Simulation summary

PBEsol run on ZrN in #194 finished: density of states within about 0.2 eV of the Fermi energy = 0.368 states/eV per atom
r²SCAN run on Sc₂OSeTe in #160 finished: density of states within about 0.2 eV of the Fermi energy = 0.116 states/eV per atom
PBE run on BaNi₂As₂(001) surface in #12, 11.7 Å film finished: density of states within about 0.2 eV of the Fermi energy = 0.720 states/eV per atom
vdW-DF run on HfNiSi2 in Pmn21, (100) surface, 7.7 Å film finished: density of states within about 0.2 eV of the Fermi energy = 0.374 states/eV per atom
PBEsol run on Pd(110) surface, 6.9 Å film (remark: doubtful: the average over energy may be far from the value at the Fermi level itself, and can even change the other way) finished: density of states within about 0.2 eV of the Fermi energy = 2.252 states/eV per atom
PBE run on Pb, (0001) thin film, about 15 Å thick finished: density of states within about 0.2 eV of the Fermi energy = 0.659 states/eV per atom
PBEsol run on WSiC₂(112̄0) surface in #160, 4.7 Å film finished: density of states within about 0.2 eV of the Fermi energy = 0.449 states/eV per atom
PBE run on ordered Mg₀.₇₅Cd₀.₂₅, (0001) thin film, about 10 Å thick, with Pd for the outermost Cd (remark: doubtful) finished: density of states within about 0.2 eV of the Fermi energy = 0.480 states/eV per atom
PBEsol run on ZrWN₂ in #187 finished: density of states within about 0.2 eV of the Fermi energy = 0.394 states/eV per atom, average vF = 6.130 10⁵ m/s
PBE run on TiPt₃, (111) thin film, about 9 Å thick, with In for the outermost Pt (remark: doubtful) finished: density of states within about 0.2 eV of the Fermi energy = 0.458 states/eV per atom
r²SCAN run on MoGeSi in #107 (remark: doubtful) finished: density of states within about 0.2 eV of the Fermi energy = 0.085 states/eV per atom
PBE+D3(BJ) run on PdTiMoS₆ in #8 finished: density of states within about 0.2 eV of the Fermi energy = 0.205 states/eV per atom
optB88-vdW run on VWSi4 in Cmmm, (010) surface, 3.9 Å film finished: density of states within about 0.2 eV of the Fermi energy = 1.152 states/eV per atom
PBE run on Ta₃CN₂(010) surface in #38, 18.5 Å film finished: density of states within about 0.2 eV of the Fermi energy = 0.344 states/eV per atom
PBE run on Zr3CN in R-3 finished: density of states within about 0.2 eV of the Fermi energy = 0.721 states/eV per atom
PBEsol run on η2-AlCu in C2/m, (100) surface, 15.9 Å film finished: density of states within about 0.2 eV of the Fermi energy = 0.293 states/eV per atom